{"formula": "a-InGaZnO4", "case": "O atom (of a hydroxyl; neighbours Ga at 1.83 Å (which has 4 O), Zn at 1.97 Å (4 O); H at 1.003 Å; 1.0 Å from the defect) at interstitial H (charge -1; as a hydroxyl; nearest metals Zn at 2.4 Å, Ga at 2.5 Å, Ga at 2.5 Å, In at 2.7 Å and Zn at 3.2 Å)", "xc": "HSE06 on r²SCAN geometries", "remark": "such values missed their lab check; a learned potential made the glass; metals trap two of the electrons, and in HSE06 such forms are almost never as stable as charge +1; includes a lasting rearrangement of the glass", "¹⁷O NMR quadrupolar coupling parameter C_Q [MHz]": 5.49, "asymmetry parameter η of the electric field gradient tensor": 0.79}
{"formula": "F + F system (two neutral atoms in free space)", "case": "collision: head-on, energy: CM frame, electronic state: lowest found", "xc": "scalar-relativistic PBE0", "remark": "not checked against measurements", "classical turning point at 1 eV [Å]": 1.115, "classical turning point at 3 eV [Å]": 1.052, "classical turning point at 10 eV [Å]": 0.935, "classical turning point at 30 eV [Å]": 0.791, "classical turning point at 100 eV [Å]": 0.613, "classical turning point at 300 eV [Å]": 0.4474}
{"formula": "gas-phase reaction IrI3 + NH3 → IrI2(NH2) + HI", "xc": "CCSD(T)//PBE0-D3(BJ)", "remark": "not checked against measurements; a ground state's spin is unsure; the program warned about an electronic state", "enthalpy of reaction at 298 K [kJ mol⁻¹]": -9.0}
{"formula": "dissociative electron ionisation of an isolated CF3OCHF2 molecule giving neutral CF3OCHF, F⁺ and 2 outgoing electrons", "case": "parent molecule: difluoromethyl trifluoromethyl ether", "xc": "B2GP-PLYP-D3(BJ)//ωB97X-D3(BJ)", "remark": "this method's mean absolute error is over its lab check's limit", "reaction threshold energy from thermochemistry at 0 K [eV]": 22.53}
{"formula": "gaseous RuCl(CO)3", "case": "name: tricarbonylchlororuthenium", "xc": "ωB97X-D3(BJ)", "lowest CO ligand spin population (Hirshfeld)": 0.00, "highest Hirshfeld spin population on one carbonyl ligand": 0.01}
{"formula": "monoclinic ZrO2", "sg": "P21/c", "case": "Hg on Zr's site, net spin 0 μB at charge +2 and 1 μB at charge +1", "xc": "r²SCAN", "mass-weighted atomic displacement between the relaxed +2 and +1 charge states [amu^½ Å]": 2.49, "ΔR_max between charge states +2 and +1 [Å]": 0.14}
{"formula": "the gas-phase reaction Fe(iPr-amd)2 + NH3 → Fe(NH2)(iPr-amd) + HiPr-amd", "case": "iPr-amd: N,N'-diisopropylacetamidinato", "xc": "PBE0-D3(BJ)", "remark": "not checked against measurements; the saddle lies below the separated products; the reactants first form a complex; the barrier from the reactants' complex may be much higher", "apparent enthalpy barrier of the single step at 298 K, relative to infinitely separated reactants [kJ mol⁻¹]": -24.6, "entropy of activation at 298 K and 1 bar (elementary step, from separated reactants) [J/(mol K)]": -166}
{"formula": "third transition state in the aqueous cleavage of the W-O bond of WO2(OH)-OWO2OH (a cluster model of WO3) by HF2⁻ with NH4⁺", "case": "3 further explicit waters, etchant at 1 mol/L, its parts already together, a path on which the metal first binds the new group; at this point: W-O breaks", "xc": "B3LYP-D4/C-PCM", "W-O bond distance (bond to the leaving group) [Å]": 3.325, "absolute value of the imaginary frequency [cm^-1]": 45}
{"formula": "aqueous-phase reaction between H2O and Si(OH)2(SiH3)2 forming Si(OH)3(SiH3) and SiH4", "case": "in pure water, 1 M undissociated molecules, continuum solvation only", "xc": "r²SCAN-D4/SMD//B3LYP-D4", "remark": "checked against only a few measurements", "Gibbs free energy change for the reaction at 25 °C [kJ mol⁻¹]": -122.2}
{"formula": "gas-phase reaction Ru(dmpd)2 + Si(NH2)4 → Ru(NHSi(NH2)3)(dmpd) + Hdmpd", "case": "second reactant: a molecular model of an amino group; surface modeled: silicon nitride; Hdmpd: 2,4-dimethyl-1,3-pentadiene, dmpd: 2,4-dimethylpentadienyl", "xc": "ωB97M-V//ωB97X-D3(BJ)", "remark": "not checked against measurements; the new group bends back onto the metal, which a surface may not allow", "ΔH_rxn at 298 K [kJ mol⁻¹]": 90.3, "Gibbs free energy of reaction at 100 °C and 1 bar [kJ mol⁻¹]": 66.4, "Gibbs free energy of reaction at 200 °C and 1 bar [kJ mol⁻¹]": 61.5, "Gibbs free energy of reaction at 300 °C and 1 bar [kJ mol⁻¹]": 56.8, "Gibbs free energy of reaction at 400 °C and 1 bar [kJ mol⁻¹]": 52.5}
{"formula": "wurtzite AlN with Zn on 8.33% of the cation sites and Zr on 8.33% of the cation sites", "case": "(0001) film at +1% biaxial strain, one quasi-random Al40Zn4Zr4N48 cell, single domain", "xc": "r²SCAN+rVV10", "remark": "this method missed its lab check", "effective piezoelectric coefficient d33,f of a clamped film along the film normal [pm/V]": 6.69}
{"formula": "a-In2O3", "case": "O atom (bonded to 3 In; 3.07 Å from the defect) at an O vacancy holding two H (charge 0; as two H on metals; the missing O was bonded to 4 In; nearest metals In at 2.0 Å, In at 2.2 Å, In at 2.3 Å, In at 2.6 Å and In at 3.7 Å)", "xc": "r²SCAN", "remark": "not checked against measurements; a learned potential made the glass; with the core hole its sign may differ", "initial-state O 1s core-level shift (CLS) from the mean O binding energy in the defect-free film [eV]": -0.06, "O 1s binding energy shift in the initial-state approximation, relative to the same atom without the defect [eV]": 0.20}
{"formula": "dysprosium sesquioxide", "sg": "Ia-3", "case": "Cl-for-O substitution", "xc": "DD-RSH-CAM", "Cl–Dy nearest-neighbour bond length for charge +1 [Å]": 2.53, "chlorine displacement from the lattice site in the +1 charge state [Å]": 0.36, "Cl–Dy nearest-neighbour bond length for charge 0 [Å]": 2.53, "chlorine displacement from the lattice site in the 0 charge state [Å]": 0.38, "Cl–Dy nearest-neighbour bond length for charge -1 [Å]": 2.53, "chlorine displacement from the lattice site in the -1 charge state [Å]": 0.37}
{"formula": "gaseous TaF5", "case": "N2 bath gas at 100 Pa, reactant at 10 Pa", "xc": "unimolecular rate theory on PBE0-D3(BJ)", "remark": "the same calculation in ωB97M-V missed its lab check on main-group rates; faster routes may be missing", "log k upper limit (base 10, k in s⁻¹) for total one-step unimolecular decomposition at 100 °C": -61.4, "log k upper limit (base 10, k in s⁻¹) for total one-step unimolecular decomposition at 200 °C": -44.6, "log k upper limit (base 10, k in s⁻¹) for total one-step unimolecular decomposition at 300 °C": -33.7, "log k upper limit (base 10, k in s⁻¹) for total one-step unimolecular decomposition at 400 °C": -26.1}
{"formula": "amorphous SiO2 with 4.1 OH groups/nm²", "case": "C atom (in a molecule with no bond to the surface; bonded to 2 H, C and S) of intact adsorbed HexSH, θ = 0.69 nm⁻²", "xc": "r²SCAN ΔSCF on r²SCAN+rVV10 geometries", "remark": "its lab check passed, but had no case like this; one small patch, and a learned potential made the glass; the surface is metastable, as it has a lower form", "C 1s core-electron binding energy (CEBE) from the adsorbate-free substrate's vacuum level on a scale anchored to one measured line [eV]": 291.08}
{"formula": "gaseous ZnBr", "case": "name: zinc monobromide", "xc": "ωB97M-V without VV10//ωB97X-D3(BJ)", "remark": "not checked against measurements", "rotationally averaged electronic polarisability in the static limit [Å3]": 8.43}
{"formula": "La substituting for Hf at the 180° domain wall on (010) in ferroelectric orthorhombic (Pca2_1) HfO2", "case": "tetragonal mode in phase across the wall, in-register polar layers, -1 charge state, defect position (0, 0, 0) in nonpolar parent cell units, one defect every 53 Å² of wall, non-crossing wall motion (O within its cation tetrahedron)", "xc": "HSE06 on r²SCAN+rVV10 geometries", "remark": "not checked against measurements", "E_b of the pristine domain wall (same wall area) [eV]": 0.254}
{"formula": "an isolated pair of neutral Na and Ta atoms", "case": "lowest electronic state found, head-on collision, by centre-of-mass energy", "xc": "scalar-relativistic MP2", "remark": "not checked against measurements", "classical turning point at 300 eV [Å]": 0.734, "classical turning point at 1000 eV [Å]": 0.524, "classical turning point at 3000 eV [Å]": 0.360}
{"formula": "CH3F* on Pt(111)", "xc": "rev-vdW-DF2", "remark": "this method missed its lab check on binding energies", "ΔG_ads (harmonic approximation, 200 °C, 10 Pa) [eV]": 0.76, "ΔG_ads (harmonic approximation, 300 °C, 10 Pa) [eV]": 0.95, "ΔG_ads (harmonic approximation, 400 °C, 10 Pa) [eV]": 1.14}
{"formula": "gaseous SnH3(SiH3)", "case": "name: trihydrido(silyl)tin", "xc": "ωB97X-D3(BJ)", "ZPE correction [eV]": 1.233, "lowest harmonic vibrational frequency [cm^-1]": 95, "highest harmonic frequency ω_max [cm^-1]": 2252}
{"formula": "the gas-phase dissociative ionization e⁻ + VBr3 → VBr2⁺ + Br + 2 e⁻", "xc": "PBE0-D3(BJ)//ωB97X-D3(BJ)", "remark": "not checked against measurements", "reaction threshold energy from thermochemistry at 0 K [eV]": 11.69}
{"formula": "polar orthorhombic (Pca21) ZrO2 with Al on 6.25% of the cation sites, Ga on 6.25% of the cation sites and compensating vacancies on 3.12% of the O sites", "case": "stress-free, one quasi-random Zr28Al2Ga2O62 cell, single domain, axis 1 the long one and 3 along the polarization as counted from fluorite", "xc": "HSE06", "remark": "not checked against measurements; the polar phase is strongly distorted", "piezoelectric coefficient d33 [pm/V]": -1.8, "piezoelectric coefficient d31 [pm/V]": -2.4, "piezoelectric coefficient d32 [pm/V]": -2.7, "piezoelectric coefficient d15 [pm/V]": -4.1, "piezoelectric coefficient d24 [pm/V]": 11.2, "d33,f of a substrate-clamped film along the c axis [pm/V]": -3.22}
{"formula": "β-trisilicon tetranitride", "case": "Ca in an interstitial position, at the lowest point of the migration energy curve", "xc": "r²SCAN", "remark": "not checked against measurements", "lowest eigenvalue of the elastic dipole tensor in charge state +2, with the Fermi level at the VBM (positive for lattice expansion) [eV]": -2.5, "elastic dipole P_mid (intermediate eigenvalue, positive for outward expansion of the crystal), charge +2, E_F = VBM [eV]": 11.9, "maximum eigenvalue of the elastic dipole tensor P_ij for q = +2 and E_F = E_VBM (positive = expansive) [eV]": 11.9}
{"formula": "Cl atom elimination from ZrCl4(PH3) upon gas-phase electron capture to leave the ZrCl3(PH3)⁻ anion", "xc": "ωB97M-V//ωB97X-D3(BJ)", "remark": "not checked against measurements", "reaction threshold energy from thermochemistry at 0 K [eV]": 3.26}
{"formula": "polar orthorhombic (Pca21) HfO2 with Ba on 3.12% of the cation sites and compensating vacancies on 1.56% of the O sites", "case": "clamped to the polar phase's (001) plane at +1% biaxial strain, in its own lowest orientation, one quasi-random Hf31BaO63 cell", "xc": "PBEsol", "remark": "not checked against measurements", "short lattice constant of the pseudocubic cell [Å]": 5.001, "intermediate pseudocubic lattice constant [Å]": 5.071, "longest pseudocubic lattice parameter [Å]": 5.301}
{"formula": "the reaction Mo(C6H6)2* → Mo(C6H6)* + C6H6* on Si-terminated Mo3Si(110)", "xc": "harmonic transition-state theory on RPBE//rev-vdW-DF2", "remark": "the path may rise further; only an estimate, as no saddle converged", "log₁₀ of the forward rate constant k_f (s⁻¹) at 200 °C": -7.5, "log₁₀ of the forward rate constant k_f (s⁻¹) at 300 °C": -3.8, "log₁₀ of the forward rate constant k_f (s⁻¹) at 400 °C": -1.2, "log10(k_rev/s⁻¹) at 300 °C, per site at unit coverages": -20.3, "log10 of the reaction probability per incident gas molecule at 300 °C": -20.4}
{"formula": "aqueous conversion of [Ca(H2O)9]²⁺ (tricapped trigonal prismatic, singlet) to [Ca(H2O)7]²⁺ (pentagonal bipyramidal, singlet)", "case": "balanced with H2O(l)", "xc": "ωB97M-V/SMD//B3LYP-D4 with no outer waters", "remark": "not checked against measurements", "standard Gibbs energy change at 25 °C [kJ mol⁻¹]": -15.8}
{"formula": "ullmannite-type PdSbTe", "case": "r2SCAN-relaxed structure", "xc": "r²SCAN + SOC + Boltzmann transport with a constant relaxation time", "remark": "the same calculation in r2SCAN missed its lab check on Hall coefficients for a constant mean free path; the mean Hall coefficient's sign depends on the scattering that is assumed", "ordinary low-field Hall coefficient R_H at 295 K (negative for electrons) [×10⁻¹⁰ m³/C]": -2.46}
{"formula": "polar orthorhombic (Pca21) Hf0.5Zr0.5O2 with Y on 6.25% of the cation sites and F on 3.12% of the anion sites", "case": "stress-free, one quasi-random Hf15Zr15Y2O62F2 cell, uniform polarization reversal through the tetragonal structure", "xc": "PBEsol", "remark": "the same calculation in r2SCAN+rVV10 missed its lab check; real films switch at far lower fields", "forward intrinsic coercive field (maximum-slope estimate from the switching path) [MV/cm]": 12.6, "E_c (intrinsic, max. path slope, backward) [MV/cm]": 11.9}
{"formula": "dissociative attachment process e + ZrH2F2 → H⁻ + ZrHF2 in the gas phase", "xc": "ωB97M-V//ωB97X-D3(BJ)", "remark": "not checked against measurements", "reaction threshold energy from thermochemistry at 0 K [eV]": 2.39}
{"formula": "the reaction Nb(CH3O)5(g) + Si2Cl6(g) + 1/2 H2(g) → NbSi2(s) + 5 HCHO(g) + 6 HCl(g)", "xc": "r²SCAN+rVV10//rev-vdW-DF2", "remark": "this method missed its lab check, putting depositions too far uphill", "reaction energy (electronic) [eV]": 12.98, "reaction free energy ΔG(T = 200 °C, p_i = 1 bar for each gas) [eV]": 6.35, "reaction free energy ΔG(T = 300 °C, p_i = 1 bar for each gas) [eV]": 5.18, "reaction free energy ΔG(T = 400 °C, p_i = 1 bar for each gas) [eV]": 4.02}
{"formula": "fluorite calcium difluoride", "case": "Mg-for-Ca substitution", "xc": "HSE06", "remark": "this charge state isn't settled", "Mg–F nearest-neighbour bond length for charge +1 [Å]": 2.04, "magnesium displacement from the lattice site in the +1 charge state [Å]": 0.34, "Mg–F nearest-neighbour bond length for charge 0 [Å]": 2.09, "magnesium displacement from the lattice site in the 0 charge state [Å]": 0.04, "Mg–F nearest-neighbour bond length for charge -2 [Å]": 2.11, "magnesium displacement from the lattice site in the -2 charge state [Å]": 0.48}